{"compound": "ZnBeS2", "space_group": "Pmc21, #26", "method": "r2SCAN meta-GGA", "index of refraction for a-polarized light": 2.260, "nb": 2.285, "refractive index for light polarized along the c axis": 2.298}
{"compound": "AlSbSe3", "space_group": "Cmc21, #36", "method": "r2SCAN meta-GGA", "index of refraction for a-polarized light": 3.154, "nb": 2.609, "refractive index for light polarized along the c axis": 2.850}
{"compound": "SrGeS2", "space_group": "Pm, #6", "method": "r2SCAN meta-GGA", "refractive index n for polarisation along θ = 15° from z, φ = 0° from x": 2.528, "refractive index n for polarisation along θ = 75° from z, φ = 180° from x": 2.698, "nb": 3.177}
{"compound": "W3Se2S4", "space_group": "P-6m2, #187", "method": "r2SCAN and r2SCAN+rVV10", "refractive index n⊥ for polarisation normal to c": 3.653, "refractive index for light polarized along the c axis": 2.249}
{"compound": "AuInTe2", "space_group": "I-42m, #121", "method": "r2SCAN meta-GGA", "refractive index n⊥ for polarisation normal to c": 2.995, "refractive index for light polarized along the c axis": 2.799, "expt.": "AuInTe2 (amorphous): refractive index = 3.8 (film, at 650 nm)"}
{"compound": "Mg2HgZnSe4", "space_group": "I-42m", "method": "r2SCAN and r2SCAN+rVV10", "refractive index n⊥ for polarisation normal to c": 2.465, "refractive index for light polarized along the c axis": 2.375}
{"compound": "ordered Sr0.5Ca0.5Se0.5S0.5", "space_group": "R3m, #160", "method": "r2SCAN and r2SCAN+rVV10", "refractive index n⊥ for polarisation normal to c": 2.169, "refractive index for light polarized along the c axis": 2.167}
{"compound": "Y2WO6", "space_group": "P212121", "method": "r2SCAN meta-GGA", "index of refraction for a-polarized light": 2.068, "nb": 2.070, "refractive index for light polarized along the c axis": 2.068}
{"compound": "RbSr(CO3)F", "space_group": "P-6m2, #187", "method": "r2SCAN meta-GGA", "refractive index n⊥ for polarisation normal to c": 1.554, "refractive index for light polarized along the c axis": 1.450}
{"compound": "Al2GeO4", "space_group": "Ama2, #40", "method": "r2SCAN meta-GGA", "index of refraction for a-polarized light": 1.773, "nb": 1.703, "refractive index for light polarized along the c axis": 1.816}
{"compound": "Ag2S3", "space_group": "Fdd2, #43", "method": "r2SCAN meta-GGA", "index of refraction for a-polarized light": 2.978, "nb": 2.584, "refractive index for light polarized along the c axis": 2.398}
{"compound": "PS3F", "space_group": "Pc, #7", "method": "r2SCAN and r2SCAN+rVV10", "refractive index n for polarisation along θ = 31° from z, φ = 0° from x": 1.884, "nb": 1.990, "refractive index n for polarisation along θ = 59° from z, φ = 180° from x": 2.066}
{"compound": "Zr3O3N2", "space_group": "Cm, #8", "method": "r2SCAN meta-GGA", "refractive index n for polarisation along θ = 85° from z, φ = 180° from x": 2.202, "refractive index n for polarisation along θ = 5° from z, φ = 0° from x": 2.324, "nb": 2.449}
{"compound": "SbPS", "space_group": "P1, #1", "method": "r2SCAN meta-GGA", "refractive index n for polarisation along θ = 63° from z, φ = 64° from x": 2.901, "refractive index n for polarisation along θ = 55° from z, φ = 175° from x": 3.101, "refractive index n for polarisation along θ = 47° from z, φ = −55° from x": 3.256}
{"compound": "C4H7KO6", "space_group": "Cc", "method": "r2SCAN meta-GGA", "nb": 1.496, "refractive index n for polarisation along θ = 68° from z, φ = 0° from x": 1.511, "refractive index n for polarisation along θ = 22° from z, φ = 180° from x": 1.586}
{"compound": "Zn3GaAlSe6", "space_group": "R3", "method": "r2SCAN meta-GGA", "refractive index n⊥ for polarisation normal to c": 2.463, "refractive index for light polarized along the c axis": 2.497}
{"compound": "Ba5(BO3)3Cl", "space_group": "C2221, #20", "method": "r2SCAN meta-GGA", "index of refraction for a-polarized light": 1.773, "nb": 1.758, "refractive index for light polarized along the c axis": 1.746}
{"compound": "hexagonal KLiSO4", "method": "r2SCAN meta-GGA", "refractive index n⊥ for polarisation normal to c": 1.478, "refractive index for light polarized along the c axis": 1.480, "expt.": "refractive index = 1.4738 (II, at 546.1 nm, in the basal plane), refractive index = 1.4697 (hexagonal, at 656.3 nm, along c)"}
{"compound": "ZnBe2S3", "space_group": "Fdd2, #43", "method": "r2SCAN meta-GGA", "index of refraction for a-polarized light": 2.273, "nb": 2.271, "refractive index for light polarized along the c axis": 2.259}
{"compound": "Sb2O2(SO4)", "space_group": "P21212, #18", "method": "r2SCAN and r2SCAN+rVV10", "index of refraction for a-polarized light": 1.930, "nb": 1.954, "refractive index for light polarized along the c axis": 1.811}
{"compound": "Ba2Ti6O11N2", "space_group": "Cm, #8", "method": "r2SCAN meta-GGA", "refractive index n for polarisation along θ = 82° from z, φ = 180° from x": 2.214, "refractive index n for polarisation along θ = 8° from z, φ = 0° from x": 2.392, "nb": 2.590}
{"compound": "BaLaGaO4", "space_group": "P212121, #19", "method": "r2SCAN meta-GGA", "index of refraction for a-polarized light": 1.994, "nb": 2.022, "refractive index for light polarized along the c axis": 2.014}
{"compound": "CaGeSe2", "space_group": "Pm, #6", "method": "r2SCAN and r2SCAN+rVV10", "refractive index n for polarisation along θ = 6° from z, φ = 180° from x": 2.972, "refractive index n for polarisation along θ = 84° from z, φ = 0° from x": 3.211, "nb": 3.629}
{"compound": "InS", "space_group": "R3m, #160", "method": "r2SCAN and r2SCAN+rVV10", "refractive index n⊥ for polarisation normal to c": 2.541, "refractive index for light polarized along the c axis": 2.417}